Calculated properties

Calculations on the reaction Hf(CH3COO)* + CH3COOH(g) → Hf(CH3COO)2* + H* (on O) at a top Hf atom (originally bonded to 5 O) on amorphous HfO₂ at zero adsorbate coverage (1.19 nm² supercell) with ωB97M-V//r²SCAN+rVV10 (remark: not checked against measurements; a state may be metastable; one patch of a glass that a learned potential made) yield a reaction energy for uptake of the ligand of -1.95 eV.
With r²SCAN+rVV10, we obtain for the reaction Al* + F* + Hhfac(g) → Al(hfac)* + HF(g) at a top Al atom (originally bonded to 5 F) on a-AlF₃ (1.39 nm² supercell) (remark: not checked against measurements; one site of one small amorphous model) a reaction energy for uptake of the ligand of -0.40 eV.